First-principles data

The etch step (*Si)GeH2(OH) + HCl(g) → *SiH + GeH2Cl(OH)(g) (HCl breaking the last Ge-Si back bond) on Si(111):H (1 H per top Si) (1.15 nm² cell) was studied in transition-state theory on rev-vdW-DF2//r2SCAN+rVV10 (remark: r2SCAN+rVV10 missed its lab check on barriers), where its decadic logarithm of the barrier-crossing frequency per vacant site in s⁻¹ from the gas at 1 Torr and 25 °C equals -17.5, its decadic logarithm of the barrier-crossing frequency per vacant site in s⁻¹ from the gas at 1 Torr and 250 °C equals -8.9, its decadic logarithm of the barrier-crossing frequency per vacant site in s⁻¹ from the gas at 1 Torr and 600 °C equals -4.2, its log₁₀[k(25 °C)/s⁻¹] for reaction from the adsorbed complex equals -14.2, its log₁₀[k(250 °C)/s⁻¹] for reaction from the adsorbed complex equals -2.9 and its log₁₀[k(600 °C)/s⁻¹] for reaction from the adsorbed complex equals 3.2.

The etch step (*NH)2(*O)SiF + HF(g) → (*NH)2SiF2 + *OH (HF breaking the Si-O back bond; NH in place of two of the site's O neighbours) on α-cristobalite SiO$_{2}$(101) at a single-silanol coverage of 4.9 groups/nm² (1.63 nm² cell) was studied in transition-state theory on RPBE//r2SCAN+rVV10 (remark: r2SCAN+rVV10 missed its lab check on barriers), where its decadic logarithm of the barrier-crossing frequency per vacant site in s⁻¹ from the gas at 1 Torr and 25 °C equals -24.6, its decadic logarithm of the barrier-crossing frequency per vacant site in s⁻¹ from the gas at 1 Torr and 250 °C equals -13.1, its decadic logarithm of the barrier-crossing frequency per vacant site in s⁻¹ from the gas at 1 Torr and 600 °C equals -7.0, its log₁₀[k(25 °C)/s⁻¹] for reaction from the adsorbed complex equals -20.2, its log₁₀[k(250 °C)/s⁻¹] for reaction from the adsorbed complex equals -6.4 and its log₁₀[k(600 °C)/s⁻¹] for reaction from the adsorbed complex equals 0.9.